Simulation summary

| crystal | symmetry | case | functional | remark | result |
|---|---|---|---|---|---|
| rocksalt magnesium oxide | - | vacancy–Li defect pair (Va_O–Li_Mg), charge 0, spin 1/2, about C4v symmetry, nucleus: Mg with 5 O at 2.04 to 2.12 Å, 3.12 Å from the atom with the most spin, mean of 4 alike | r2SCAN on HSE06 geometries | - | magnesium-25 quadrupole coupling constant eQV_zz/h 6.32 MHz; Voronoi atomic spin population ρ 0.127 electrons |
| dissociation of Ta(CH3O)(NH2)* into Ta(CH3O)(NH)* and H* on N-terminated ε-TaN(10-11) | - | - | rev-vdW-DF2 | the barrier may be too low, as DFT didn't follow the whole path | stretched N-H bond length in the TS geometry (bond breaking) 1.34 Å; imaginary frequency of the transition state (magnitude, rigid slab) 1298 1/cm; total net Bader charge of the adsorbed species in the TS geometry -0.03 e; ZPE correction to the forward barrier -0.17 eV |
| InGaZnO4:V (R3m, 11.1% substitution on the Zn site, [V] = 1.4×10²¹ cm⁻³) | - | crystal with Ga and Zn in separate layers, periodic array of neutral dopants, at the undoped r2SCAN lattice, no spin-orbit coupling | TASK on r2SCAN geometries | the same calculation in HSE06 missed its lab check | EF − EV 4.025 eV; upward shift of the absorption onset energy 1.356 eV |
| amorphous Ga-Zn oxide (Ga:Zn = 5:1) | - | O atom (bonded to 4 Ga at 1.85 to 2.13 Å) (the higher in coupling of 2 such), defect-free, quenched sample 8 | HSE06 on r2SCAN geometries | such values missed their lab check; a learned potential made the glass | oxygen-17 quadrupolar coupling C_Q 2.35 MHz |
| reaction AlH3(N(CH3)3)* → AlH3* + N(CH3)3* on Al/Rh-terminated RhAl(110) precovered with 15.8 Rh per nm² | - | 1.01 nm² cell | harmonic transition-state theory on RPBE//rev-vdW-DF2 | an adsorbed state may be short-lived; it may split as it lands; only an estimate, as no saddle converged; may be too fast, as any rise to the separated fragments isn't counted | log10 of the forward rate constant in s⁻¹ at 200 °C -7.2; log10 of the forward rate constant in s⁻¹ at 300 °C -3.6; log10 of the forward rate constant in s⁻¹ at 400 °C -1.1 |
| bare, unpassivated (001) surface of the C54 polymorph of TiSi2 | - | intact adsorbed HCHO, coverage 0.64 per nm² | r2SCAN on r2SCAN+rVV10 geometries | the thin slab distorts; the surface is metastable, as it has a lower form | work function (WF) of the surface with the adsorbed species 3.72 eV |
| the aqueous cleavage of the Si-O bond of Si(OH)3-OSi(OH)3 (a cluster model of SiO2) by H3PO4 with H3O⁺ | - | 3 further explicit waters, etchant at 1 mol/L, its parts already together, an alternative to the lowest path found, associative path | r2SCAN-D4/SMD//B3LYP-D4 | this method missed its lab check | free energy of activation ΔG_act (25 °C, max. rise from reactants or any prior minimum) 72.8 kJ/mol |
| gas-phase abstraction Sc(acac)3 + OH → Sc(CH3C(O)CHC(CH2)O)(acac)2 + H2O | - | acac: acetylacetonate | ωB97X-D3(BJ) | - | ΔS_rxn at 298 K and 1 bar 17.8 J/(mol K); zero-point energy correction to the reaction enthalpy -1.5 kJ/mol |
| alpha-quartz silica | P3_221, no. 154 | Mg–Ge defect pair (Mg_Si–Ge_Si), charge -1, spin 1/2, about C1 symmetry, nucleus: O with 1 Ge at 1.74 Å and 1 Mg at 1.97 Å, with the most spin | r2SCAN on HSE06 geometries | HSE06, which gave the structure, may spread the hole too far | ¹⁷O NQCC 8.28 MHz; Voronoi atomic spin population ρ 0.498 electrons |
| C2H4* → CH2CH* + H*, Al/Cu-terminated θ-CuAl2(101) | - | - | r2SCAN+rVV10//rev-vdW-DF2 | the same calculation in rev-vdW-DF2 missed its lab check | ETS − EIS, with the adsorbed reactant as initial state 1.07 eV; apparent activation energy relative to the gas-phase reactant 0.46 eV |
| H-covered diamond(110) | - | reaction NH2(g) + H* → NH3(g) (abstraction by a radical) at a surface C atom, 1.07 nm² cell | r2SCAN+rVV10 | - | QTAIM (Bader) charge of the reacting C atom at the transition state -0.09 e; QTAIM (Bader) charge of the reacting H atom at the transition state 0.20 e; QTAIM (Bader) charge of the reacting N atom at the transition state -0.88 e |
| baddeleyite-type hafnium oxide | - | H–vacancy defect pair (H_i–Va_O), on the O site with 3 Hf neighbours at a mean 2.08 Å, net spin 1 μB at charge 0 and 0 μB at charge -1, in a metastable form at charge -1 | HISS | one charge is never the lowest (negative U); one vibration describes it poorly; such values missed their lab check | dimensionless Huang–Rhys coupling constant S for the defect relaxing in charge state 0 from its charge -1 geometry 38; effective vibrational energy ħΩ of the charge 0 state along the 0/-1 configuration coordinate 43 meV; dimensionless Huang–Rhys coupling constant S for the defect relaxing in charge state -1 from its charge 0 geometry 24; effective vibrational energy ħΩ of the charge -1 state along the 0/-1 configuration coordinate 40 meV |
| gaseous CoCp | - | name: (cyclopentadienyl)cobalt | binary-encounter-Bethe (BEB) theory on G0W0 levels//ωB97X-D3(BJ) | not checked against measurements | Maxwell-averaged electron ionisation rate coefficient ⟨σv⟩ at Te = 2 eV 1.2e-15 m³/s; Maxwell-averaged electron ionisation rate coefficient ⟨σv⟩ at Te = 3 eV 6.5e-15 m³/s; Maxwell-averaged electron ionisation rate coefficient ⟨σv⟩ at Te = 5 eV 3.1e-14 m³/s; Maxwell-averaged electron ionisation rate coefficient ⟨σv⟩ at Te = 10 eV 1.3e-13 m³/s |
| CH3OH* → CH3* + OH* on CO-precovered Ir(111) (7.8 CO/nm²) | - | 1.03 nm² cell | harmonic transition-state theory on RPBE//rev-vdW-DF2 | the layer rearranges into a higher form than its reference, and a lower one may exist; a lower path, on which other bonds change too, may exist | log10 kb (s⁻¹ per site, unit coverages) at 300 °C -3.5; log10(reaction probability per collision from the gas) at 300 °C, site blocking by the layer ignored -31.0 |
| Al3Ni2 | P-3m1, no. 164 | S_i migration, at rest S takes a site of Ni and pushes that atom out, at the highest saddle for diffusion in three dimensions, S next to 5 Al, host Ni displaced off the lattice sites | r²SCAN | - | nearest S–Al separation 2.22 Å; S–vacancy distance (vacancy on the nearest ideal Ni site) 0.82 Å |
| ZrB2 | P6/mmm | In migration by the interstitial mechanism | PBEsol on r2SCAN geometries | not checked against measurements; a lower path may be missing | migration energy in the (001) plane 4.20 eV |
| unterminated 4H-SiC(11-20) surface | - | Cl atom (in BCl2; bonded to B) of reacted BCl3 (split into BCl2 (on C and Si) and Cl (on Si)), coverage 0.93 per nm² | r2SCAN+rVV10 | other products may be lower | d_Cl-B 1.75 Å; vertical distance above the highest heavy atom of the adsorbate-free surface 2.2 Å |
| third intermediate in the aqueous cleavage of the Si-N bond of Si(NH2)2(OH)-N(SiH3)2 (a cluster model of silicon nitride) by F⁻ with NH4⁺ | - | 3 further explicit waters, etchant at 1 mol/L, its parts already together, associative path; at this point: adduct | ωB97M-V/SMD//B3LYP-D4 | - | Si–N(leaving group) Wiberg bond index 0.59; IAO-derived charge of the silicon center 1.78 e; IAO-derived partial atomic charge on the N being displaced -1.33 e; WBI of the newly formed Si–F bond 0.45 |
| reaction Ni(iPr-dad)2* → Ni(CH3CH(CH3)NCHCHNC(CH3)CH3)(iPr-dad)* + H* on Ni/Si-terminated NiSi(111) precovered with 3.9 CH3 per nm² | - | 1.54 nm² cell, iPr-dad: 1,4-diisopropyl-1,4-diazabutadiene | rev-vdW-DF2 | this method missed its lab check on clean surfaces' barriers; any barrier to entering the layer is left out | apparent activation energy relative to the gas-phase reactant -0.22 eV |
| monoclinic gallium oxide | - | vacancy–Ca defect pair (Va_O–Ca_Ga), charge 0, spin 1/2, on the O site with 3 Ga at a mean 1.91 Å and the Ga site with 6 O at a mean 2.00 Å, about C1 symmetry, nucleus: Ca with 5 O at 2.14 to 2.31 Å, part of the defect, 3.21 Å from the atom with the most spin | PBEsol on HSE06 geometries | this charge is never the stable one | ⁴³Ca nuclear quadrupole coupling constant -7.10 MHz; Voronoi atomic spin population ρ 0.082 electrons |
| zircon-type hafnium silicate | - | H–La defect pair (H_i–La_Hf), charge +1, spin 1/2, about C1 symmetry, nucleus: Si with 4 O at 1.61 to 1.66 Å, 2.83 Å from the atom with the most spin | HSE | the defect's images may have set the spin's place; the isotropic part lacks core polarization | ²⁹Si A-tensor principal component of least magnitude 12.1 MHz; ²⁹Si principal hyperfine coupling constant (intermediate in magnitude) 13.6 MHz; silicon-29 hyperfine interaction along the principal axis of strongest coupling 14.0 MHz |
| silicon | Fd-3m, no. 227 | substitutional Mo on the Si site at the 90° Shockley partial dislocation, Burgers vector 1/6⟨112⟩, line along ⟨110⟩, glide plane (111), core structure: glide set, with the single-period reconstruction, one defect per 15.4 Å of line | HSE06 on r2SCAN geometries | not checked against measurements | lowest-formation-energy charge state in the dislocation core, EF at midgap -1 e; ground-state charge of the defect in bulk material away from the dislocation, EF at the middle of the band gap 0.00 e; Fermi level above the bulk VBM at which the defect at the core changes between charge states 0 and -1 0.54 eV; charge transition level ε(0/-1) in the bulk, relative to the VBM 1.12 eV |
| amorphous In-Ga mixed oxide with a molar In-to-Ga ratio of 3:1 | - | O atom (neighbours Ga at 1.88 Å (which has 6 O), In at 2.20 Å (5 O), In at 2.25 Å (6 O), In at 2.26 Å (6 O); 2.52 Å from the defect) at interstitial H (charge -1; as H on metal; nearest metals In at 1.8 Å, In at 1.9 Å, In at 3.0 Å, In at 3.1 Å and In at 3.1 Å) | HSE06 on r2SCAN geometries | such values missed their lab check; a learned potential made the glass; usually not the lowest form at this charge | oxygen-17 quadrupolar coupling C_Q -3.13 MHz; quadrupole asymmetry parameter η 0.67 |
| gas-phase protolysis Sc(acac)3 + CH3OH → Sc(CH3O)(acac)2 + Hacac | - | Hacac: acetylacetone (enol), acac: acetylacetonate | ωB97X-D3(BJ) | - | H-O bond length in the second product (bond formed by the reaction) 1.01 Å; Mayer bond order of the new H-O bond in the second product 0.86 |